Q: What does r2SCAN meta-GGA give for hexagonal BaFe₂Al₉ (space group P6/mmm, hexagonal)?
A: The formation energy is -0.3 eV/atom.